Simulation summary

Task: estimate the r2SCAN result for Nd5AgTe4 (Immm).
Answer: bulk modulus B0 60 GPa

Q: What does r2SCAN give for Mg8Au6Zn (R-3)?
A: The bulk modulus B0 is 76 GPa.

Task: estimate the r2SCAN+rVV10 result for GdAg3Te3 (R-3).
Answer: bulk modulus B0 43 GPa

Q: What does r2SCAN give for ThZrC2 (R-3m)?
A: The bulk modulus B0 is 177 GPa.

Q: What does r2SCAN+D4 give for LaSbS3 (P21/c)?
A: The bulk modulus B0 is 14 GPa.

Task: estimate the r2SCAN+rVV10 result for Ca9Sn3O2 (P-3m1).
Answer: bulk modulus B0 50 GPa

Q: What does r2SCAN give for orthorhombic palladium diselenide?
A: The bulk modulus B0 is 34 GPa.

Task: estimate the r2SCAN result for CoIr8 (I4/mmm).
Answer: bulk modulus B0 350 GPa

Task: estimate the r2SCAN result for Sc3MnC4 (Immm).
Answer: bulk modulus B0 167 GPa

Task: estimate the r2SCAN result for cerium dodecaboride (Fm-3m).
Answer: bulk modulus B0 226 GPa

Task: estimate the r2SCAN result for TmTaC2 (R-3m).
Answer: bulk modulus B0 232 GPa

Task: estimate the r2SCAN result for ordered Hf0.5Ti0.5B2 (P6/mmm).
Answer: bulk modulus B0 257 GPa